Formula	Space group	Case	Functional	Result
TaVWSi6	Fmm2	-	r2SCAN meta-GGA	V/N 13.5 Å³/atom
tetragonal Ta-Nb-Mo compound TaNb2Mo3	P4/mmm	lattice parameters set to TaW2Mo3 values	r2SCAN meta-GGA	mean density of states in a window of roughly ±0.2 eV centred on EF 0.553 states/eV per atom; direction-averaged Drude plasma frequency 8.242 eV; ωp (basal plane) 8.483 eV; ħω_p,c 7.737 eV; direction-averaged resistivity scaling figure of merit (ρ0λ) 6.553 10⁻¹⁶ Ω m²; resistivity–mean free path product in the basal plane 6.264 10⁻¹⁶ Ω m²
ScNbO4	C2/c	-	DFT (PBEsol)	frequency of the lowest Γ-point optical mode (negative values denote imaginary frequencies) 110.3 cm⁻¹; average electronic part of the relative permittivity 5.691; mean long-wavelength refractive index 2.386
D022 NbPd3	I4/mmm	-1.5% biaxial strain in the (110) plane	WC	mean density of states in a window of roughly ±0.2 eV centred on EF 0.474 states/eV per atom; mean Fermi velocity ⟨vF⟩ 4.520 10⁵ m/s